With r²SCAN+U+rVV10 shifted to the HSE06 gap, we obtain for K3MnCl7 (P4/mbm, no. 127) a refractive index extrapolated to infinite wavelength of 1.94, an ε∞ of 3.76, a 589 nm refractive index of 2.41, a birefringence Δn at long wavelengths of 0.008, an optical birefringence at 589 nm of 0.018 and a direct-transition absorption onset at α = 1 × 10⁴ cm⁻¹ of 2.12 eV.
Calculations on MgZr(SO4)3 (R3c, no. 161) with r²SCAN shifted to the HSE06 gap yield a refractive index extrapolated to infinite wavelength of 1.59, an ε∞ of 2.54, a 589 nm refractive index of 1.61, a birefringence Δn at long wavelengths of 0.006, an optical birefringence at 589 nm of 0.007 and an Abbe's number of 50.
With r²SCAN+rVV10 shifted to the HSE06 gap, we obtain for C16H16BrF3O2 (P2_1, no. 4) a refractive index extrapolated to infinite wavelength of 1.72, an ε∞ of 2.95, a 589 nm refractive index of 1.76, a birefringence Δn at long wavelengths of 0.279, an optical birefringence at 589 nm of 0.338 and an Abbe's number of 21.
With r²SCAN+U shifted to the HSE06 gap, we obtain for Fr2K4Fe2O5 (C2/m, no. 12) a refractive index extrapolated to infinite wavelength of 1.85, an ε∞ of 3.43, a 589 nm refractive index of 1.92, a birefringence Δn at long wavelengths of 0.049, an optical birefringence at 589 nm of 0.073 and an Abbe's number of 15.
With r²SCAN+U shifted to the HSE06 gap, we obtain for CdGaWO5 (C2/c, no. 15) a refractive index extrapolated to infinite wavelength of 2.18, an ε∞ of 4.76, a 589 nm refractive index of 2.31, a birefringence Δn at long wavelengths of 0.079, an optical birefringence at 589 nm of 0.098 and a direct-transition absorption onset at α = 1 × 10⁴ cm⁻¹ of 1.71 eV.
Calculations on Na3B3O4(OH)4 (Cc, no. 9) with r²SCAN shifted to the HSE06 gap yield a refractive index extrapolated to infinite wavelength of 1.51, an ε∞ of 2.28, a 589 nm refractive index of 1.52, a birefringence Δn at long wavelengths of 0.033, an optical birefringence at 589 nm of 0.034 and an Abbe's number of 79.
Calculations on KAlVCl6 (P-31c) with r²SCAN+U+rVV10 shifted to the HSE06 gap yield a refractive index extrapolated to infinite wavelength of 1.70, an ε∞ of 2.90, a 589 nm refractive index of 1.73, a birefringence Δn at long wavelengths of 0.029, an optical birefringence at 589 nm of 0.033 and an Abbe's number of 43.
Calculations on Cs2Cu3VF12 (C2/m) with r²SCAN+U shifted to the HSE06 gap yield a refractive index extrapolated to infinite wavelength of 1.58, an ε∞ of 2.49, a 589 nm refractive index of 1.61, a birefringence Δn at long wavelengths of 0.046, an optical birefringence at 589 nm of 0.050 and an Abbe's number of 23.
With r²SCAN+U+rVV10 shifted to the HSE06 gap, we obtain for C10H22MnN4O16P4 (P-1) a refractive index extrapolated to infinite wavelength of 1.64, an ε∞ of 2.68, a 589 nm refractive index of 1.65, a birefringence Δn at long wavelengths of 0.131, an optical birefringence at 589 nm of 0.139 and an Abbe's number of 54.
Calculations on Sr3Nd2UAs6 (C2/m, no. 12) with r²SCAN+rVV10 shifted to the HSE06 gap yield a refractive index extrapolated to infinite wavelength of 3.44, an ε∞ of 11.9, a 589 nm refractive index of 4.24, a birefringence Δn at long wavelengths of 0.282, an optical birefringence at 589 nm of 1.495 and a direct-transition absorption onset at α = 1 × 10⁴ cm⁻¹ of 1.21 eV.
Calculations on Ca3ZnGe5O14 (P321) with r²SCAN shifted to the HSE06 gap yield a refractive index extrapolated to infinite wavelength of 1.79, an ε∞ of 3.19, a 589 nm refractive index of 1.81, a birefringence Δn at long wavelengths of 0.044, an optical birefringence at 589 nm of 0.045 and an Abbe's number of 49.
Calculations on Li3Ba2USe6 (C2/m, no. 12) with r²SCAN+rVV10 shifted to the HSE06 gap yield a refractive index extrapolated to infinite wavelength of 2.37, an ε∞ of 5.62, a 589 nm refractive index of 2.64, a birefringence Δn at long wavelengths of 0.031, an optical birefringence at 589 nm of 0.046 and a direct-transition absorption onset at α = 1 × 10⁴ cm⁻¹ of 2.40 eV.